Q: What does LAK give for post-perovskite IrCaO₃?
A: The density of states within about 0.2 eV of the Fermi level is 0.610 states/eV per atom.

Task: estimate the vdW-DF-C09 result for Al₄TaTi in Amm2 ([010] axis strained uniaxially by -1%).
Answer: density of states within about 0.2 eV of the Fermi level 0.414 states/eV per atom

Task: estimate the PET-OMAD-S (machine-learned potential) result for HfO2 in P42/nmc.
Answer: lowest optical phonon at the zone centre (negative if imaginary) 88.11 cm⁻¹

Task: estimate the MACE-MPA-0 (machine-learned potential) result for InIO₃ in P6₃.
Answer: volume 15.4 Å³ per atom